Calculations on O-site N neighboring an O vacancy (N_O–V_O) in cubic Y2O3 with PBE0 (remark: N_O–v_O(+6) has rearranged away from the named sites; N_O–v_O(+6) may not be converged) yield a binding energy E_b (N_O^•••• + V_O^•• ⇌ (N_O–V_O)^••••••, energy released on pairing) of -2.27 eV.
Calculations on a Mg vacancy (V_Mg) in ordered Mg0.5Hg0.25Zn0.25Se (space group #121) with hybrid DFT (HSE06) (remark: further charges may be stable) yield a (+4/+2) defect level above the top of the valence band of 0.01 eV, a (+4/+2) defect level below the bottom of the conduction band of 2.12 eV, a (+2/0) defect level above the top of the valence band of 0.67 eV, a (+2/0) defect level below the bottom of the conduction band of 1.47 eV, a (0/−2) defect level above the top of the valence band of 1.09 eV and a (0/−2) defect level below the bottom of the conduction band of 1.05 eV.
Calculations on the Sc4RuPt3 (104) surface (space group #123) (outermost layer Sc4RuPt3, subsurface Sc4RuPt3) with DFT (r2SCAN) yield a vertical relaxation of surface scandium (negative towards the centre of the slab) of 0.03 angstrom, a vertical relaxation of surface platinum (negative towards the centre of the slab) of -0.19 angstrom and a vertical relaxation of surface ruthenium (negative towards the centre of the slab) of -0.17 angstrom.
Calculations on Au-vacancy-assisted migration of Au-site Re in Au with DFT (r2SCAN) yield an energy barrier for three-dimensional migration of 1.21 eV, a highest transition state energy for dopant hopping of 1.21 eV, an Arrhenius activation energy for diffusion of 1.59 eV, a single-vacancy formation energy of 0.46 eV and a solute–vacancy binding energy E_b (E_b > 0 for attraction) of 0.08 eV.
With DD-RSH-CAM, we obtain for Mg on Zn's site in Mg2ZnN2 (space group I4/mmm) a (+2/0) defect level above the top of the valence band of 0.88 eV and a (+2/0) defect level below the bottom of the conduction band of 0.90 eV.
Calculations on the BaNpO2(PO4)·H2O (011) surface (space group #14) (outermost layer H (out of OH), subsurface O (out of OH), NpO2 (out of NpO2H), O, H (out of NpO2H), H, H (out of OH), O (out of OH) and P, from the bulk band edges) with hybrid DFT (HSE06) yield an ionization energy of 6.23 eV.
Calculations on the LaRu2GeP (103) surface (space group #107) (outermost layer Ru, subsurface Ge) with DFT (r2SCAN) yield a work function φ of 3.77 eV.
With DFT (r2SCAN), we obtain for the Y3InO6 (21-34) surface (space group #148) (outermost layer Y2O2, subsurface O, from the bulk band edges) a CBM depth below vacuum of 1.30 eV.
With hybrid DFT (HSE06), we obtain for Cl on O's site in alpha-V2O5 (space group Pmmn) (site 4e at 0.25 0.1 0.49) (remark: further charges may be stable) a photoluminescence linewidth at room temperature for recombination of a valence-band hole with the defect in charge state 0 of 0.64 eV.
Calculations on F on O's site in LaAsO4 (space group I41/a) with r2SCAN with HSE06 band edges yield a photoluminescence linewidth at room temperature for recombination of a valence-band hole with the defect in charge state -1 of 0.73 eV.
Calculations on the YV2Al20 (110) surface (space group #227) (outermost layer 4.5 Al (out of 5 Al), subsurface 2 Al and, on the other side, outermost layer 0.5 Al (out of 5 Al), subsurface YVAl5, 5 Al and 2 Al) with DFT (r2SCAN) yield a surface energy γ̄ (mean of top and bottom surfaces) of 1.30 J/m^2 and a mean surface stress (f_xx + f_yy)/2 (tension positive) of 1.4 N/m.
With PBE0, we obtain for C on O's site next to C on O's site in α-quartz SiO2 (space group P3221) (remark: C_O–C_O(-2) has rearranged away from the named sites; C_O–C_O(-4) may not be converged) a (−2/−4) defect level above the top of the valence band of 8.12 eV.
With DFT (r2SCAN), we obtain for the (10-11) surface of 2H-AgGaO2 (space group P63/mmc) (ending in half a plane of Ga over O) a vertical relaxation of surface gallium (negative towards the centre of the slab) of -0.53 angstrom.
Calculations on the Fe(SeO3)F (010) surface (space group #14) (outermost layer F (out of O2F), subsurface a half-occupied layer of Fe, Se, O, O2F, 2 O (out of O2F) and O, from the bulk band edges) with hybrid DFT (HSE06) yield an ionization energy of 9.21 eV.
Calculations on ScP2Se6 (space group #146) with r2SCAN+rVV10 yield an E_form of -0.55 eV/atom.
Calculations on the BaMg3Ge2 (010) surface (space group #12) (outermost layer BaMg3Ge2, subsurface BaMg3Ge2) with DFT (r2SCAN) yield a direction-averaged surface stress (tensile positive) of 0.7 N/m.
Calculations on O-site C (C_O) in tetragonal SnO (under the most favorable growth conditions for the defect) with r2SCAN+rVV10 with HSE06 band edges (remark: further charges may be stable) yield an E_form (E_F at midgap) of 3.37 eV.
Calculations on a disordered solid solution of IrSbS0.5Te0.5 (space group #198) with DFT (r2SCAN) yield a mean Ir–S NN distance of 2.55 angstrom, a mean Ir–Te NN distance of 2.63 angstrom, a mean Sb–S NN distance of 2.56 angstrom and a mean Sb–Te NN distance of 2.77 angstrom.
Calculations on S on Ga's site in chalcopyrite AgGaS2 (space group I-42d) with r2SCAN with HSE06 band edges yield a (+1/0) defect level above the top of the valence band of 0.57 eV, a (+1/0) defect level below the bottom of the conduction band of 1.68 eV, a (0/−1) defect level above the top of the valence band of 1.11 eV and a (0/−1) defect level below the bottom of the conduction band of 1.13 eV.
With r2SCAN+rVV10 with HSE06 band edges, we obtain for a Cl vacancy (V_Cl) in AuCl (space group #141) (at the chemical potentials of the host's decomposition phases) an E_form (E_F at midgap) of 1.75 eV.
With DFT (r2SCAN), we obtain for the SrBiO2Br (130) surface (space group #63) (outermost layer BiO2Br, subsurface Sr) a surface energy of 0.45 J/m^2.
Calculations on F on S's site in Bi4Se3S3 (space group Pmc21) (site 2b at 0.5 0.45 0.27, in the growth that favours it most) with r2SCAN+rVV10 with HSE06 band edges yield a defect formation energy at the valence band maximum (q = +1) of -0.72 eV and a defect formation energy at the valence band maximum (q = -1) of 2.35 eV.
Calculations on C3H4CuN3S (space group P21/c) with r2SCAN+rVV10 yield an E_exfol of 16.6 meV/Å², an exfoliation energy per atom of 21 meV per atom, an IE (monolayer) of 2.83 eV and a monolayer EA of 0.40 eV.
Calculations on the AgB4O6F (001) surface (space group #5) (outermost layer F, subsurface B) with DFT (r2SCAN) yield a vertical relaxation of surface fluorine (negative towards the centre of the slab) of -0.06 angstrom.